DFT results

all-amorphous HfO2-on-InGa3Zn2O8 stack, O atom (bonded to 1 Al at 1.94 Å, 1 Ga at 2.10 Å and 2 Hf at 2.27 to 2.28 Å; bonded to the added Al; 0.9 Å into the amorphous InGa3Zn2O8 from the interface) at Al on Ga's site with added H (charge +1; 1.4 Å into the amorphous InGa3Zn2O8 from the interface) in a stack; r²SCAN ΔSCF on HSE06 geometries (remark: atoms' shifts narrowly missed their lab check; one small model of the interface); O 1s CLS vs. mean BE inside defect-free a-InGa3Zn2O8: -0.22 eV
amorphous form of In2O3, O atom (neighbours In at 2.13 Å (which has 5 O), In at 2.15 Å (6 O), In at 2.25 Å (5 O), In at 2.35 Å (6 O); 2.44 Å from the defect) at an O vacancy holding one H (charge +1; as H on metal; the missing O was bonded to 4 In; nearest metals In at 2.3 Å, In at 2.4 Å, In at 2.5 Å, In at 2.6 Å and In at 3.5 Å); LAK ΔSCF on r²SCAN geometries (remark: not checked against measurements; a learned potential made the glass; without the cell's charged background, about 0.2 eV higher per unit of positive charge); XPS chemical shift ΔEb of the O 1s level relative to its mean in the defect-free film: -0.17 eV
beta-Ga2O3, Ti incorporated on the Ga sublattice neighboring C incorporated on the O sublattice (TiGa–CO), charge +1, on the O site with 3 Ga at 1.84 to 1.94 Å and the Ga site with 6 O at 1.94 to 2.07 Å, atom: O with 2 Ga at 1.86 to 2.01 Å and 1 Ti at 1.90 Å, 1.9 Å from the defect; HSE06 ΔSCF on r²SCAN geometries (remark: such values missed their lab check); O 1s BE shift referenced to the same crystallographic site in the pristine host: 0.57 eV; O 1s core-level shift with respect to the site-averaged pristine bulk value: 0.34 eV
Si0.5Ge0.5(100)-(2×1) with the dangling bond of every dimer atom saturated by one Cl, O atom (bonded to Ru, and to Si of the surface; one of 2 alike) of intact adsorbed RuO4, adsorbed at an areal density of 0.82/nm²; r²SCAN ΔSCF on r²SCAN+rVV10 geometries (remark: not checked against measurements; one random arrangement of the alloy; at best metastable, as a reacted form is lower; a bond of the surface opens; less sure, as electrons probably drifted into a level that the hole pulls down); ΔBE(O 1s) vs. O bonded to Ru in RuO4(g): -2.74 eV; final-state relaxation contribution to the O 1s chemical shift from oxygen bonded to ruthenium in the free RuO4 molecule: -1.81 eV
amorphous HfO2/monolayer WS2 stack, O atom (bonded to 3 Hf at 2.02 to 2.13 Å; 1.8 Å from the defect's centre; 3.3 Å into the amorphous HfO2 from the interface) at an O vacancy (charge +2; 4.2 Å into the amorphous HfO2 from the interface) in a stack; PBEsol ΔSCF on HSE06+D3(BJ) geometries (remark: atoms' shifts narrowly missed their lab check; one small model of the interface); O 1s CLS vs. mean BE inside defect-free a-HfO2: 0.85 eV; ΔE_init(O 1s) relative to the mean binding energy inside defect-free a-HfO2: 0.86 eV; final-state term in ΔEB(O 1s), taking the interior mean of the defect-free amorphous HfO2 as zero: -0.01 eV
all-amorphous HfO2-on-In3GaZn2O8 stack, O atom (bonded to 4 Hf at 2.07 to 2.78 Å; 4.7 Å from the defect's centre; 4.0 Å into the amorphous HfO2 from the interface) at an O vacancy (charge +2; 0.4 Å into the amorphous HfO2 from the interface) in a stack; HSE06 ΔSCF (remark: atoms' shifts narrowly missed their lab check; one small model of the interface; includes a wider rearrangement of the stack; atoms move off their sites); O 1s core-level shift relative to the same atom in the defect-free structure: 0.68 eV
amorphous ternary oxide containing indium and zinc in a mole ratio of 1 to 2, O atom (of a hydroxyl; neighbours In at 2.10 Å (which has 6 O), Zn at 2.11 Å (4 O), Zn at 2.43 Å (5 O); H at 0.968 Å; 0.97 Å from the defect) at interstitial H (charge +1; as a hydroxyl; nearest metals Zn at 2.5 Å, In at 2.6 Å, Zn at 2.6 Å, Zn at 2.6 Å and In at 3.0 Å); HSE06 ΔSCF on r²SCAN geometries (remark: a learned potential made the glass; includes a lasting rearrangement of the glass; without the cell's charged background, about 0.2 eV higher per unit of positive charge); XPS chemical shift ΔEb of the O 1s level relative to its mean in the defect-free film: 1.38 eV
amorphous ternary oxide containing indium and gallium in a mole ratio of 2 to 1, O atom (neighbours Ga at 1.97 Å (which has 4 O), Ga at 2.10 Å (5 O), In at 2.12 Å (6 O), In at 2.23 Å (7 O); 1.89 Å from the defect) at an O vacancy (charge +2; the missing O was bonded to 2 In and 1 Ga; nearest metals Ga at 2.0 Å, In at 2.3 Å, In at 2.5 Å, Ga at 2.7 Å and In at 3.0 Å); r²SCAN ΔSCF (remark: not checked against measurements; a learned potential made the glass; without the cell's charged background, about 0.2 eV higher per unit of positive charge); XPS chemical shift ΔEb of the O 1s level relative to its mean in the defect-free film: 0.74 eV
non-crystalline In–Ga–Zn oxide with [In]:[Ga]:[Zn] = 4:2:3, O atom (neighbours Zn at 1.90 Å (which has 4 O), Zn at 1.94 Å (5 O), In at 2.23 Å (5 O); 2.6 Å from the defect) at interstitial H (charge -1; as H on metal; nearest metals Zn at 1.6 Å, In at 2.0 Å, Zn at 2.7 Å, Zn at 2.8 Å and Zn at 3.1 Å); r²SCAN ΔSCF (remark: not checked against measurements; a learned potential made the glass; usually not the lowest form at this charge; includes a lasting rearrangement of the glass; without the cell's charged background, about 0.2 eV higher per unit of positive charge); XPS chemical shift ΔEb of the O 1s level relative to its mean in the defect-free film: -1.13 eV
(0001)-oriented hexagonal La2O3 with a hydroxylated surface carrying 10.0 OH sites per nm², O atom (in CHO2; bonded to C, and to La of the surface; accepting 3 H bonds from O) of reacted HCOOH (split into CHO2 (on La) and H (on O)), adsorbed at an areal density of 0.83/nm²; r²SCAN ΔSCF on r²SCAN+rVV10 geometries (remark: its lab check passed, but had no case like this; one of several forms of this termination; the surface is metastable, as it has a lower form; the substrate's O line converged slowly; other products may be lower; a little less sure, as it converged slowly); O 1s binding energy shift relative to the substrate peak: 3.09 eV; relaxation contribution to the O 1s chemical shift with respect to the substrate peak: 1.59 eV
amorphous ternary oxide containing indium and zinc in a mole ratio of 1 to 5, O atom (of a hydroxyl; neighbours Zn at 1.97 Å (which has 4 O), Zn at 2.13 Å (4 O), In at 2.30 Å (5 O); H at 1.006 Å; 1.01 Å from the defect) at interstitial H (charge -1; as a hydroxyl; nearest metals Zn at 2.3 Å, Zn at 2.3 Å, Zn at 2.5 Å, Zn at 2.5 Å and In at 2.6 Å); LAK ΔSCF on r²SCAN geometries (remark: a learned potential made the glass; it may ionize in a larger cell; metals trap two of the electrons, and in HSE06 such forms are almost never as stable as charge +1; without the cell's charged background, about 0.2 eV higher per unit of positive charge); XPS chemical shift ΔEb of the O 1s level relative to its mean in the defect-free film: 1.57 eV
amorphous In-Ga-Zn oxide (In:Ga:Zn = 5:1:6), O atom (neighbours Zn at 1.88 Å (which has 3 O), In at 2.06 Å (4 O), In at 2.12 Å (5 O); 2.43 Å from the defect) at an O vacancy (charge +2; the missing O was bonded to 3 In and 1 Ga; nearest metals In at 2.4 Å, In at 2.5 Å, Ga at 2.6 Å, In at 2.8 Å and Zn at 3.4 Å); HSE06 ΔSCF on r²SCAN geometries (remark: not checked against measurements; a learned potential made the glass; without the cell's charged background, about 0.2 eV higher per unit of positive charge); XPS chemical shift ΔEb of the O 1s level relative to its mean in the defect-free film: 0.29 eV
amorphous SiO2 on β-Ga2O3(-201), O atom (bonded to 1 H at 0.96 Å and 3 Ga at 1.98 to 2.14 Å; bonded to the added H; 1.3 Å into the β-Ga2O3 from the interface) at interstitial H (charge +1; 0.3 Å into the β-Ga2O3 from the interface) in a stack; HSE06 ΔSCF (remark: atoms' shifts narrowly missed their lab check; one small model of the interface; a lower structure may be missing); core-level O 1s binding-energy shift relative to the mean line inside the β-Ga2O3 without the defect: 2.17 eV
Hf0.5Zr0.5O2/SiO2 on Si(001), O atom (bonded to 2 Si at 1.61 to 1.65 Å with an angle of 148°; 2.2 Å from the defect's centre; 1.1 Å into the amorphous SiO2 from the Si/SiO2 interface at the channel's upper face) at an O vacancy (charge 0; 0.1 Å into the amorphous SiO2 from the Si/SiO2 interface at the channel's upper face) in a stack; HSE06 ΔSCF (remark: atoms' shifts narrowly missed their lab check; one small model of the interface); O 1s core-level shift relative to the same atom in the defect-free structure: -0.07 eV
all-amorphous HfO2-on-InGaZn4O7 stack, O atom (bonded to 1 Zn at 1.99 Å and 3 In at 2.13 to 2.40 Å; 4.7 Å from the defect's centre; 4.4 Å into the amorphous InGaZn4O7 from the interface) at an O vacancy with added NH (charge 0; 1.2 Å into the amorphous InGaZn4O7 from the interface) in a stack; PBEsol ΔSCF on HSE06 geometries (remark: atoms' shifts narrowly missed their lab check; one small model of the interface); O 1s core-level shift relative to the same atom in the defect-free structure: 0.06 eV; contribution of initial-state effects to the oxygen 1s XPS shift compared with the same atom without the defect: 0.04 eV; screening part of the defect-induced O 1s core-level shift (same atom, with vs. without the defect): 0.02 eV
m-phase HfO2(010) film between TiN(001) contacts, O atom (bonded to 1 Mg at 2.05 Å and 3 Hf at 2.11 to 2.19 Å; bonded to the added Mg; 4.3 Å into the monoclinic HfO2(010) from the electrode's outer plane) at Mg on Hf's site (3.2 Å into the monoclinic HfO2(010) from the electrode's outer plane) in a stack; r²SCAN ΔSCF (remark: atoms' shifts narrowly missed their lab check; one small model of the interface; the stack has a lower, rebuilt form); O 1s core-level shift relative to the same atom in the defect-free structure: -0.29 eV